At the r²SCAN+rVV10 level, a 4-atom Sn cluster on Rh(111) (lowest form found, unreacted with the surface) (remark: this method missed its lab check; the program warned about an electronic state; the slab's magnetism may be an artefact) shows an average adatom–adatom binding energy per atom of the cluster, isolated-adatom reference (positive = attractive) of 0.08 eV, an energy to remove one atom from the cluster as an isolated adatom of 0.12 eV, a binding energy per atom relative to free atoms (positive = bound) of 5.01 eV and an E_frag (2 + 2 atoms, fragments adsorbed) of 0.12 eV. According to RPBE, an adsorbed antimony cluster of 3 atoms on clean NiAl(110) (most favorable adsorption geometry found, cluster unreacted with the surface) (remark: the same calculation in r2SCAN+rVV10 missed its lab check) has an average adatom–adatom binding energy per atom of the cluster, isolated-adatom reference (positive = attractive) of 0.07 eV, an energy to remove one atom from the cluster as an isolated adatom of 0.13 eV and a binding energy per atom relative to free atoms (positive = bound) of 3.06 eV. According to rev-vdW-DF2, a 2-atom Pd cluster on α-cristobalite SiO2(101) with 2.4 OSiMe3 and 2.4 OH per nm² (lowest form found, unreacted with the surface) (remark: the same calculation in r2SCAN+rVV10 missed its lab check; may include a change of the surface itself; an atom lies within the surface; rests on an intact structure that is metastable against reacting with the surface) has an average adatom–adatom binding energy per atom of the cluster, isolated-adatom reference (positive = attractive) of 0.15 eV, an energy to remove one atom from the cluster as an isolated adatom of 0.31 eV, an energy per metal atom referenced to the bulk phase of the metal of 2.32 eV and a binding energy per atom relative to free atoms (positive = bound) of 1.70 eV. According to DFT (PBEsol), a 2-atom Mg cluster on bare Si(100), with buckled dimers (p(2×2)) (lowest form found, unreacted with the surface) (remark: the same calculation in r2SCAN+rVV10 missed its lab check; may include a change of the surface itself) has an average adatom–adatom binding energy per atom of the cluster, isolated-adatom reference (positive = attractive) of -0.03 eV and an energy to remove one atom from the cluster as an isolated adatom of -0.07 eV. At the r²SCAN+rVV10 level, Re_3 cluster on clean NiSi(010), Miller index in the Pnma setting (b = shortest axis) (energetically lowest form found, including reactive binding to the surface) (remark: this method missed its lab check; may include a change of the surface itself; it reacts with the surface, and a lower structure may well be missing; the thin slab distorts; the surface is metastable, as it has a lower form) shows an average adatom–adatom binding energy per atom of the cluster, isolated-adatom reference (positive = attractive) of 0.32 eV, an energy per metal atom referenced to the bulk phase of the metal of 0.63 eV and a binding energy per atom relative to free atoms (positive = bound) of 7.33 eV. According to DFT (PBEsol), an adsorbed antimony cluster of 5 atoms on clean RuAl(110) (most favorable adsorption geometry found, cluster unreacted with the surface) (remark: the same calculation in r2SCAN+rVV10 missed its lab check) has an average adatom–adatom binding energy per atom of the cluster, isolated-adatom reference (positive = attractive) of 0.05 eV, an energy to remove one atom from the cluster as an isolated adatom of 0.08 eV, a binding energy per atom relative to free atoms (positive = bound) of 4.65 eV and an E_frag (3 + 2 atoms, fragments adsorbed) of 0.11 eV. At the RPBE level, an adsorbed tin cluster of 6 atoms on clean RuO2(110) (most favorable adsorption geometry found, cluster unreacted with the surface) (remark: the same calculation in r2SCAN+rVV10 missed its lab check; a larger cell may hold a lower, longer shape; the slab's magnetism may be an artefact; the flat form isn't level) shows an average adatom–adatom binding energy per atom of the cluster, isolated-adatom reference (positive = attractive) of -0.25 eV, an energy to remove one atom from the cluster as an isolated adatom of -0.36 eV, a binding energy per atom relative to free atoms (positive = bound) of 3.03 eV and an E_frag (3 + 3 atoms, fragments adsorbed) of 0.03 eV. According to HSE06+D3(BJ)//r²SCAN+rVV10, an adsorbed iridium cluster of 2 atoms on clean InP(110) (energetically lowest form found, including reactive binding to the surface) (remark: the same calculation in r2SCAN+rVV10 missed its lab check; an atom lies within the surface; it reacts with the surface, and a lower structure may well be missing) has an average adatom–adatom binding energy per atom of the cluster, isolated-adatom reference (positive = attractive) of 0.54 eV. At the RPBE level, the clean distorted cubic TaN(100) surface with an adsorbed Nb_6 cluster (most favorable adsorption geometry found, cluster unreacted with the surface) (remark: the same calculation in r2SCAN+rVV10 missed its lab check; rests on an intact structure that is metastable against reacting with the surface; a soft, vacancy-free slab, unlike the real crystal) shows an average adatom–adatom binding energy per atom of the cluster, isolated-adatom reference (positive = attractive) of 1.63 eV, an energy to remove one atom from the cluster as an isolated adatom of 2.48 eV, an energy per metal atom referenced to the bulk phase of the metal of 1.02 eV, a binding energy per atom relative to free atoms (positive = bound) of 5.37 eV, an E_frag (4 + 2 atoms, fragments adsorbed) of 2.09 eV and an E_frag (3 + 3 atoms, fragments adsorbed) of 3.21 eV. At the r²SCAN+rVV10 level, the Zn_n cluster (n = 6) adsorbed on a 1T-phase PtSe2 monolayer (most favorable adsorption geometry found, cluster unreacted with the surface) (remark: this method missed its lab check; a larger cell may hold a lower, longer shape; the flat form isn't level) shows an average adatom–adatom binding energy per atom of the cluster, isolated-adatom reference (positive = attractive) of 0.41 eV, an energy to remove one atom from the cluster as an isolated adatom of 0.63 eV, an energy per metal atom referenced to the bulk phase of the metal of 0.94 eV, a binding energy per atom relative to free atoms (positive = bound) of 0.74 eV, an E_frag (4 + 2 atoms, fragments adsorbed) of 0.97 eV and an E_frag (3 + 3 atoms, fragments adsorbed) of 1.05 eV. According to HSE06+D3(BJ)//r²SCAN+rVV10, a 2-atom Ag cluster on hydroxylated monoclinic HfO2(-111), with 2.3 terminal OH and 2.3 bridging OH per nm² (lowest form found, unreacted with the surface) (remark: the same calculation in r2SCAN+rVV10 missed its lab check) has an average adatom–adatom binding energy per atom of the cluster, isolated-adatom reference (positive = attractive) of 0.88 eV, an energy to remove one atom from the cluster as an isolated adatom of 1.76 eV and a binding energy per atom relative to free atoms (positive = bound) of 1.61 eV. At the r²SCAN+rVV10 level, a 4-atom Al cluster on bare rutile TiO2(110) (lowest form found, unreacted with the surface) (remark: this method missed its lab check; an atom lies within the surface; the lowest form lies wholly beneath the top layer; the intact adatom is only metastable; depends on the slab's thickness) shows an average adatom–adatom binding energy per atom of the cluster, isolated-adatom reference (positive = attractive) of -0.36 eV and an energy to remove one atom from the cluster as an isolated adatom of -0.63 eV. According to DFT (PBEsol), a supported Zn_3 cluster on hydroxylated α-Al2O3(0001) at a bridging-OH density of 15.3 nm⁻² (most favorable adsorption geometry found, cluster unreacted with the surface) (remark: the same calculation in r2SCAN+rVV10 missed its lab check; the flat form isn't level) has an average adatom–adatom binding energy per atom of the cluster, isolated-adatom reference (positive = attractive) of 0.20 eV, an energy to remove one atom from the cluster as an isolated adatom of 0.51 eV, an energy per metal atom referenced to the bulk phase of the metal of 1.24 eV and a binding energy per atom relative to free atoms (positive = bound) of 0.34 eV. At the DFT (PBEsol) level, Pd6/Ag(111) (most favorable adsorption geometry found, cluster unreacted with the surface) (remark: the same calculation in r2SCAN+rVV10 missed its lab check; rests on an intact structure that is metastable against reacting with the surface) shows an average adatom–adatom binding energy per atom of the cluster, isolated-adatom reference (positive = attractive) of 0.65 eV, an energy to remove one atom from the cluster as an isolated adatom of 0.94 eV, an energy per metal atom referenced to the bulk phase of the metal of 0.82 eV, a binding energy per atom relative to free atoms (positive = bound) of 3.62 eV, an E_frag (4 + 2 atoms, fragments adsorbed) of 1.35 eV and an E_frag (3 + 3 atoms, fragments adsorbed) of 1.38 eV. At the r²SCAN+rVV10 level, an adsorbed nickel cluster of 3 atoms on clean TiC(100) (most favorable adsorption geometry found, cluster unreacted with the surface) (remark: this method missed its lab check) shows an average adatom–adatom binding energy per atom of the cluster, isolated-adatom reference (positive = attractive) of 0.46 eV, an energy to remove one atom from the cluster as an isolated adatom of 0.76 eV, an energy per metal atom referenced to the bulk phase of the metal of 1.13 eV and a binding energy per atom relative to free atoms (positive = bound) of 3.72 eV. According to HSE06+D3(BJ)//r²SCAN+rVV10, 2-atom W cluster on the clean buckled-dimer Ge(100)-p(2×2) surface (energetically lowest form found, including reactive binding to the surface) (remark: the same calculation in r2SCAN+rVV10 missed its lab check; may include a change of the surface itself; an atom lies within the surface; the lowest form lies wholly beneath the top layer; it reacts with the surface, and a lower structure may well be missing) has an average adatom–adatom binding energy per atom of the cluster, isolated-adatom reference (positive = attractive) of 0.01 eV and a binding energy per atom relative to free atoms (positive = bound) of 6.24 eV. According to DFT (PBEsol), a 5-atom Zn cluster on monolayer MoS2 (lowest form found, unreacted with the surface) (remark: the same calculation in r2SCAN+rVV10 missed its lab check; a larger cell may hold a lower, longer shape) has an average adatom–adatom binding energy per atom of the cluster, isolated-adatom reference (positive = attractive) of 0.38 eV, an energy to remove one atom from the cluster as an isolated adatom of 0.55 eV, an energy per metal atom referenced to the bulk phase of the metal of 1.05 eV, a binding energy per atom relative to free atoms (positive = bound) of 0.54 eV and an E_frag (3 + 2 atoms, fragments adsorbed) of 0.70 eV. At the RPBE level, a 2-atom Ta cluster on bare CoSi2(111), ending in a Si-Co-Si trilayer (most favorable adsorption geometry found, cluster unreacted with the surface) (remark: the same calculation in r2SCAN+rVV10 missed its lab check) shows an average adatom–adatom binding energy per atom of the cluster, isolated-adatom reference (positive = attractive) of -1.08 eV, an energy to remove one atom from the cluster as an isolated adatom of -2.16 eV, an energy per metal atom referenced to the bulk phase of the metal of 1.05 eV and a binding energy per atom relative to free atoms (positive = bound) of 6.43 eV. At the DFT (PBEsol) level, gold cluster (n = 3) on a monolayer MoTe2 support (most favorable adsorption geometry found, cluster unreacted with the surface) (remark: the same calculation in r2SCAN+rVV10 missed its lab check) shows an average adatom–adatom binding energy per atom of the cluster, isolated-adatom reference (positive = attractive) of 0.73 eV, an energy to remove one atom from the cluster as an isolated adatom of 1.00 eV, an energy per metal atom referenced to the bulk phase of the metal of 1.52 eV and a binding energy per atom relative to free atoms (positive = bound) of 2.21 eV. At the r²SCAN+rVV10 level, an adsorbed tin cluster of 3 atoms on clean TaC(100) (most favorable adsorption geometry found, cluster unreacted with the surface) (remark: this method missed its lab check) shows an average adatom–adatom binding energy per atom of the cluster, isolated-adatom reference (positive = attractive) of 0.02 eV, an energy to remove one atom from the cluster as an isolated adatom of -0.02 eV and a binding energy per atom relative to free atoms (positive = bound) of 3.71 eV. At the HSE06+D3(BJ)//r²SCAN+rVV10 level, a 4-atom Co cluster on the β-Si3N4(10-10) surface with NH2 and NH groups at 4.5 and 4.5 per nm², respectively (most favorable adsorption geometry found, cluster unreacted with the surface) (remark: the same calculation in r2SCAN+rVV10 missed its lab check; may include a change of the surface itself; an atom lies within the surface) shows an average adatom–adatom binding energy per atom of the cluster, isolated-adatom reference (positive = attractive) of 0.86 eV. At the DFT (PBEsol) level, bismuth cluster (n = 6) on a monolayer WS2 support (most favorable adsorption geometry found, cluster unreacted with the surface) (remark: the same calculation in r2SCAN+rVV10 missed its lab check) shows an average adatom–adatom binding energy per atom of the cluster, isolated-adatom reference (positive = attractive) of 2.21 eV, an energy to remove one atom from the cluster as an isolated adatom of 2.71 eV, a binding energy per atom relative to free atoms (positive = bound) of 2.44 eV, an E_frag (4 + 2 atoms, fragments adsorbed) of 1.50 eV and an E_frag (3 + 3 atoms, fragments adsorbed) of 2.75 eV. At the DFT (PBEsol) level, Mo_2 cluster on graphene (most favorable adsorption geometry found, cluster unreacted with the surface) (remark: the same calculation in r2SCAN+rVV10 missed its lab check; the program warned about an electronic state) shows an average adatom–adatom binding energy per atom of the cluster, isolated-adatom reference (positive = attractive) of 1.82 eV and an energy to remove one atom from the cluster as an isolated adatom of 3.63 eV. At the r²SCAN+rVV10 level, a 6-atom W cluster on bare GaN(10-10) (lowest form found, unreacted with the surface) (remark: this method missed its lab check; the intact adatom is only metastable; a larger cell may hold a lower, longer shape; the flat form isn't level) shows an average adatom–adatom binding energy per atom of the cluster, isolated-adatom reference (positive = attractive) of 1.64 eV.